[r2SCAN+rVV10] β-Si3N4(0001) with 6.0 NH2 and 6.0 NH per nm², band of the torsion of NH2 bonded to Si (mixed with the wag of NH2 bonded to Si; bend of NH bonded to two Si; one mode per cell) at the reacting site after the step N-HfCl(NH2)2* + NH3 → N-Hf(NH2)3* + HCl (earlier: HfCl4 binds at N-H and loses Cl as HCl, then NH3 replaces the grafted group's Cl with NH2, releasing HCl (twice)), 1.5 nm² cell (remark: the product may have lower forms; less sure, as it couples to atoms that were held): contribution of the assigned motion to the band = 37 %
[r2SCAN+rVV10] α-cristobalite SiO2(101) with 2.4 OSiMe3 and 2.4 OH per nm², band of the bend of OH bonded to Si (mixed with the Si-O stretch of OH bonded to Si; motion of the slab's own bonds; one mode per cell) at the reacting site before the step O-H* + SiMe3(NMe2) → O-SiMe3* + HNMe2, 1.6 nm² cell (remark: one of several forms of this termination; less sure, as it couples to atoms that were held): contribution of the assigned motion to the band = 69 %
[r2SCAN+rVV10] hydroxylated α-Al2O3(0001) (15.3 bridging OH/nm²), band of the Mo-Cl stretch of Cl bonded to Mo (3 modes per cell) at the reacting site after the step O-H* + MoCl5 → O-MoCl4* + HCl, cell covering 1.4 square nanometres (remark: the product may have lower forms; less sure, as it couples to atoms that were held): contribution of the assigned motion to the band = 52 %
[r2SCAN+rVV10] amorphous InGaZnO4 with 6.9 OH per nm², band of the bend of OH bonded to two Zn (the lower in wavenumber of 2 such; one mode per cell) at the reacting site after the step O-H* + MoO2Cl2 → O-MoO2Cl* + HCl, 1.2 nm² cell (remark: one small patch, and a learned potential made the glass; the product may have lower forms): contribution of the assigned motion to the band = 78 %
[r2SCAN+rVV10] hydroxylated monoclinic HfO2(-111), with 2.3 terminal OH and 2.3 bridging OH per nm², band of the skeletal bend at S bonded to C and three O (mixed with the bend of OH bonded to two Hf; the higher in wavenumber of 2 such; 4 modes per cell) at the reacting site after the step OH* + MeSO3H → O3SMe* + H2O, 1.3 nm² cell (remark: the product may have lower forms): contribution of the assigned motion to the band = 47 %